band alignment in G0W0 (on r²SCAN's bands) predicts that the (100) surface of orthorhombic lanthanum scandate [Pnma, orthorhombic] (against: SiC) has a barrier for electrons from cubic SiC by G0W0 of 4.21 eV, a barrier for holes from cubic SiC by G0W0 of 0.20 eV and a limiting barrier from cubic SiC by G0W0 of 0.20 eV.